Q: What does r²SCAN give for Heusler TiFe2Sn ((001) biaxial strain, ε = -0.8%)?
A: The total energy per atom referenced to zero strain is 2.442 meV per atom and the mean in-plane stress (negative in compression) is -3.385 GPa.

Q: What does BKS (force field) give for orthorhombic tridymite (SiO2) (C2221) (+1.6% uniaxial strain along [100])?
A: The total energy per atom referenced to zero strain is 0.640 meV per atom and the σ (uniaxial, tension positive) is 0.872 GPa.

Task: estimate the PBEsol result for CdP4 (P21/c) (+2.25% uniaxial strain along [001], other dimensions held).
Answer: total energy per atom referenced to zero strain 3.626 meV per atom and σ (uniaxial, tension positive) 2.630 GPa

Task: estimate the SevenNet-l3i5 (machine-learned potential) result for orthorhombic PdNi6In5 (Imm2, #44) ((001) biaxial strain, ε = +1%).
Answer: total energy per atom referenced to zero strain 1.575 meV per atom and mean in-plane stress (negative in compression) 1.471 GPa

Q: What does r2SCAN+D3(BJ) give for trigonal HfSnS4 (P-3m1, #164) (+1.6% [11-20] uniaxial strain, lateral dimensions fixed)?
A: The total energy per atom referenced to zero strain is 2.411 meV per atom and the σ (uniaxial, tension positive) is 2.221 GPa.

Q: What does r2SCAN+D3(BJ) give for NaCdSb (Pnma) (+1.2% biaxial strain in the (100) plane)?
A: The total energy per atom referenced to zero strain is 2.180 meV per atom and the mean in-plane stress (negative in compression) is 1.081 GPa.

Q: What does PET-OMat-S (machine-learned potential) give for rhombohedral MnCo3PbGa3 (R3, #146) ((0001) biaxial strain, ε = +1%) (remark: doubtful: it relaxed to a cell whose proportions differ from the given one's by over 8%)?
A: The total energy per atom referenced to zero strain is 1.158 meV per atom and the mean in-plane stress (negative in compression) is 1.225 GPa.

Q: What does PET-OMAD-S (machine-learned potential) give for Ba2ZrTiO6 (Amm2) (+1% biaxial strain in the (001) plane)?
A: The total energy per atom referenced to zero strain is 2.493 meV per atom and the mean in-plane stress (negative in compression) is 2.840 GPa.

Q: What does MACE-MPA-0 (machine-learned potential) give for rhombohedral MgAg4Cd2Sn (R-3m, #166) (-1.5% [0001] uniaxial strain, lateral dimensions fixed)?
A: The total energy per atom referenced to zero strain is 1.288 meV per atom and the σ (uniaxial, tension positive) is -1.425 GPa.

Task: estimate the PET-OMat-S+D3(BJ) (machine-learned potential) result for rhombohedral ordered AlAs0.5Sb0.5 (R3m, #160) ((0001) biaxial strain, ε = +1%).
Answer: total energy per atom referenced to zero strain 2.074 meV per atom and mean in-plane stress (negative in compression) 1.274 GPa

Q: What does SCAN give for AlInN2 (R-3m) (+2.25% uniaxial strain along [0001], other dimensions held)?
A: The total energy per atom referenced to zero strain is 7.159 meV per atom and the σ (uniaxial, tension positive) is 10.90 GPa.

Task: estimate the PBE result for GeSiO4 (Cmmm) (-0.75% biaxial strain in the (001) plane).
Answer: total energy per atom referenced to zero strain 1.421 meV per atom and mean in-plane stress (negative in compression) -3.162 GPa

Q: What does SevenNet-0 (machine-learned potential) give for monoclinic AgCu5Sn2 (Pm, #6) ((001) biaxial strain, ε = +1%)?
A: The total energy per atom referenced to zero strain is 0.935 meV per atom and the mean in-plane stress (negative in compression) is 0.989 GPa.

Task: estimate the MACE-MPA-0 (machine-learned potential) result for tetragonal ordered Ta0.5Nb0.5Ir (P4/mmm, #123) ((001) biaxial strain, ε = +1.6%).
Answer: total energy per atom referenced to zero strain 12.09 meV per atom and mean in-plane stress (negative in compression) 7.336 GPa

Q: What does PBE give for tetragonal ordered Na0.4Li0.6F (I4/mmm, #139) ((001) biaxial strain, ε = -1.5%)?
A: The total energy per atom referenced to zero strain is 1.404 meV per atom and the mean in-plane stress (negative in compression) is -1.763 GPa.

Task: estimate the MACE-MPA-0+D3(BJ) (machine-learned potential) result for trigonal SrMg2N2 (P-3m1, #164) ((0001)-plane biaxial strain: -3.6%, cell clamped out of plane).
Answer: total energy per atom referenced to zero strain 34.58 meV per atom and mean in-plane stress (negative in compression) -12.10 GPa

Q: What does PET-OMat-S+D3(BJ) (machine-learned potential) give for tetragonal AuI (P4_2/ncm, #138) ((001) biaxial strain, ε = +1.5%)?
A: The total energy per atom referenced to zero strain is 0.886 meV per atom and the mean in-plane stress (negative in compression) is 0.269 GPa.

Task: estimate the SevenNet-l3i5 (machine-learned potential) result for monoclinic InGa2AlO6 (Cm, #8) (uniaxially strained by -1% along [100]).
Answer: total energy per atom referenced to zero strain 0.473 meV per atom and σ (uniaxial, tension positive) -1.324 GPa

Q: What does r²SCAN give for 2H-Si0.5Ge0.5 (uniaxially strained by -2.4% along [0001])?
A: The total energy per atom referenced to zero strain is 7.932 meV per atom and the σ (uniaxial, tension positive) is -5.036 GPa.

Q: What does PET-OMAD-S (machine-learned potential) give for rock-salt PbSe (Fm-3m, #225) ((111) biaxial strain, ε = +1%)?
A: The total energy per atom referenced to zero strain is 0.859 meV per atom and the mean in-plane stress (negative in compression) is 0.471 GPa.

Task: estimate the PET-OMAD-S (machine-learned potential) result for K2Sr3La2O7 (Immm) (+2.4% uniaxial strain along [100]).
Answer: total energy per atom referenced to zero strain 1.886 meV per atom and σ (uniaxial, tension positive) 1.255 GPa

Q: What does PBEsol give for perovskite BaSnO3 ((111) biaxial strain, ε = -2%)?
A: The total energy per atom referenced to zero strain is 11.82 meV per atom and the mean in-plane stress (negative in compression) is -6.757 GPa.

Q: What does PBE give for trigonal La2YLuO6 (P3m1, #156) (uniaxially strained by +1.5% along [11-20])?
A: The total energy per atom referenced to zero strain is 0.318 meV per atom and the σ (uniaxial, tension positive) is 0.514 GPa.

Task: estimate the PET-MAD-S 1.6 (machine-learned potential) result for tetragonal Sr2TiSnO6 (I4/m, #87) (uniaxially strained by -0.75% along [001]).
Answer: total energy per atom referenced to zero strain 0.603 meV per atom and σ (uniaxial, tension positive) -2.029 GPa